When Ir3Fe in Pm-3m, #221 (-0.8% uniaxial strain along [001]) is calculated with PET-OMat-S (machine-learned potential), the energy relative to the unstrained cell is 0.786 meV/atom and the uniaxial stress, positive in tension is -2.228 GPa.